DFT results

According to DFT (LDA), zincblende CdS (F-43m) (under 3 GPa pressure) (remark: doubtful: it includes the strain energy of another functional's geometry) has an enthalpy relative to the wurtzite structure of 0.710 meV/atom.